First-principles data

With r2SCAN+rVV10, we obtain for the P3₁21 GeO₂(101̄0)/I4₁/amd SrCu₂O₂(100) interface a closest atomic contact across the interface of 1.79 Å.
With r2SCAN+rVV10 with HSE06 band edges, we obtain for P4̄m2 Si₃Ge(110) [diamond structure (100)] covered by P6₃/mmc CuAlO₂(101̄0) a hole barrier from CuAlO₂ into Si₃Ge of -1.54 eV and an electron barrier from Si₃Ge into CuAlO₂ of 1.14 eV.
Calculations on the In(101)/Ta-terminated TaN(101̄2) (tungsten carbide structure) interface with r2SCAN+rVV10 yield a work of separation of 2.77 J/m², a work of adhesion (limited to the metal's work of cohesion) of 1.03 J/m², a contact angle (CA) of 0 deg and a vertical distance across the interface of 2.08 Å.
With r2SCAN+rVV10 with HSE06 band edges, we obtain for P6₃mc MgTe(101̄0) covered by P2₁ HfZrO₄(001) [ferroelectric hafnia (100)] a hole barrier from HfZrO₄ into MgTe of -3.04 eV and an electron barrier from MgTe into HfZrO₄ of -0.434 eV.
With r2SCAN+rVV10 with HSE06 band edges, we obtain for the Fm3̄m Ag(110)/Cc BiScO₃(010) interface (remark: this method failed a lab check: a barrier's change between two metals on one substrate) a ΦBn of 0.723 eV and a ΦBp of 2.86 eV.
Calculations on CoAl(110) on LiCl(001) (rock salt structure) with r2SCAN+rVV10 with HSE06 band edges yield a ΦBn of 4.18 eV.
With r2SCAN+rVV10, we obtain for the F4̄3m DyNiSb(100)/Amm2 BaTiO₃(100) interface a work of separation of 1.65 J/m², a closest atomic contact across the interface of 1.80 Å and a potential step due to the interface dipole of -0.184 eV.
Calculations on the Re(0001)/TiN(001) (rock salt type) interface with r2SCAN+rVV10 yield a work of separation of 2.77 J/m², a work of adhesion (limited to the metal's work of cohesion) of 2.77 J/m², a contact angle (CA) of 97.9 deg and a vertical distance across the interface of 2.26 Å.
With r2SCAN+rVV10 with HSE06 band edges, we obtain for the P6₃/mmc PtSb(101̄0)/P4₃2₁2 Cu₂S(100) interface (remark: this method failed a lab check: a barrier's change between two metals on one substrate) a ΦBn of 0.612 eV and a ΦBp of 0.705 eV.
With r2SCAN+rVV10 with HSE06 band edges, we obtain for Pca2₁ HfO₂(100) covered by P1̄ Ca₂V₂O₇(101), fit 2 a hole barrier from Ca₂V₂O₇ into HfO₂ of 0.132 eV and an electron barrier from HfO₂ into Ca₂V₂O₇ of -1.40 eV.
With r2SCAN+rVV10 with HSE06 band edges, we obtain for the Fm3̄m LaBi(100)/R3m MoS₂(0001) interface (remark: this method failed a lab check: a barrier's change between two metals on one substrate) a ΦBn of 0.295 eV and a ΦBp of 1.12 eV.
With r2SCAN+rVV10 with HSE06 band edges, we obtain for Im-3m Mo(110) on I-42d AgAlTe2(110) (remark: this method failed a lab check: a barrier's change between two metals on one substrate) a ΦBn of 0.777 eV and a ΦBp of 1.19 eV.
Calculations on F4̄3m GaAs(110) covered by P3̄m1 BaMg₂Sb₂(0001), fit 4 with r2SCAN+rVV10 with HSE06 band edges yield a hole barrier from BaMg₂Sb₂ into GaAs of 0.111 eV and an electron barrier from GaAs into BaMg₂Sb₂ of -0.0290 eV.
With r2SCAN+rVV10 with HSE06 band edges, we obtain for Fd3̄m Si(100) covered by Pnma YCuS₂(101), fit 2 a hole barrier from YCuS₂ into Si of -1.24 eV and an electron barrier from Si into YCuS₂ of 0.298 eV.
With r2SCAN+rVV10, we obtain for the P2₁/c MoO₂(101̄)/I4/mmm Bi₂O₂Te(112) interface (remark: this method failed a lab check: work of separation) a work of separation of 0.681 J/m².
With r2SCAN+rVV10 with HSE06 band edges, we obtain for Fm-3m KF(100) on P-3m1 La2O2Se(01-11) a hole barrier from KF into La₂O₂Se of -4.36 eV and an electron barrier from La₂O₂Se into KF of 0.783 eV.
Calculations on Pnma Fe3C(110) on P-3m1 BaMg2P2(10-11) with r2SCAN+rVV10 (remark: this method failed a lab check: work of separation) yield a work of separation of 1.36 J/m².
With r2SCAN+rVV10, we obtain for the Ia3̄ Mg₃P₂(110)/Fd3̄m Mg₂GeO₄(110) interface a work of separation of 2.38 J/m², a closest atomic contact across the interface of 1.97 Å and a potential step due to the interface dipole of -0.236 eV.
Calculations on the Cmcm SrSn(111)/I4/mmm Bi₂O₂Se(101) interface with r2SCAN+rVV10 yield a closest atomic contact across the interface of 2.37 Å and a potential step due to the interface dipole of 0.187 eV.
With r2SCAN+rVV10 with HSE06 band edges, we obtain for a PbBi₂Te₄/GaS heterobilayer an electron barrier from GaS into PbBi₂Te₄ of -1.44 eV.
With r2SCAN+rVV10, we obtain for the C2/m NbSb₂(001)/P6₃/mmc MnBi(101̄0) interface a work of separation of 1.49 J/m², a closest atomic contact across the interface of 2.74 Å and a contact potential difference V_CPD of -0.650 eV.
Calculations on P-4m2 Si3Ge(210) [diamond structure (310)] on R-3m RbTmS2(10-14) with r2SCAN+rVV10 yield a work of separation of 0.687 J/m², a closest atomic contact across the interface of 2.21 Å and a potential step due to the interface dipole of 1.59 eV.
Calculations on the interface of AlₓGa₁₋ₓSb (x = 0.9375) with InₓGa₁₋ₓSb (x = 0.25), (001) orientation, at the in-plane lattice constant of InAs₀.₆₂₅Sb₀.₃₇₅ with HSE06 with spin–orbit coupling yield an electron barrier from Al₀.₉₃₇₅Ga₀.₀₆₂₅Sb into In₀.₂₅Ga₀.₇₅Sb of -0.662 eV, a hole barrier from Al₀.₉₃₇₅Ga₀.₀₆₂₅Sb into In₀.₂₅Ga₀.₇₅Sb of -0.414 eV, a theoretical band gap Eg of Al₀.₉₃₇₅Ga₀.₀₆₂₅Sb of 1.33 eV and a theoretical band gap Eg of In₀.₂₅Ga₀.₇₅Sb of 0.250 eV.
With r2SCAN with hybrid band edges, we obtain for amorphous Sc₂Ti₂O₇ in contact with 4H-SiC (remark: a learned potential made the glass; this method failed a lab check: barrier for electrons) an electron barrier from 4H-SiC into Sc₂Ti₂O₇ of -0.204 eV.